First-principles data

Calculations on W on Mg's site in Mg3CdTe4 in P-43m (an ordered alloy) with r²SCAN+rVV10 with HSE06 band edges (remark: such peaks were too low in GaN) yield a peak emission energy E_em for electron capture at charge +2 (if radiative) of 1.39 eV.
With rev-vdW-DF2, we obtain for the reaction Rh(acac)(cod)* → Rh(CH3C(O)CHC(CH2)O)(cod)* + H* on Rh(211) precovered with 11.2 H per nm² (1.78 nm² cell, acac: acetylacetonate, cod: 1,5-cyclooctadiene) a carbon-hydrogen distance in the activated complex (bond being broken) of 1.46 angstrom, a magnitude of the TS imaginary frequency with the slab atoms held fixed of 888 1/cm, a net Bader charge of the adsorbate at the transition state of -0.09 e and a zero-point vibrational energy correction to the forward reaction barrier of -0.04 eV.
With ωB97M-V//r²SCAN+rVV10 with a CCSD(T) cluster correction, we obtain for the reaction H(g) + F* → HF(g) (abstraction by a radical) at a surface C atom on diamond (111) face with all other surface sites capped by H atoms (co-adsorbed H on an adjacent C, slab supercell with 0.88 nm² surface area per side) (remark: r2SCAN+rVV10 missed its lab check on barriers) an E_a (relative to the adsorbed state) of 1.13 eV, an E_TS − E(separated reactants) of 1.11 eV, a reverse barrier from the adsorbed products of 1.95 eV and an overall reaction barrier, maximum energy rise from any state to a subsequent state, including product desorption of 1.13 eV.
With r²SCAN, we obtain for an O atom (bonded to 2 In and 1 Ga at 1.91 to 2.13 Å) in a-In–Ga–Zn–O with cation ratio In:Ga:Zn = 4:1:1 (melt-quench model no. 5, without defects) (remark: such values missed their lab check; a learned potential made the glass) a C_Q (e²qQ/h) of ¹⁷O of 5.29 MHz and a quadrupolar asymmetry parameter η_Q of 0.34.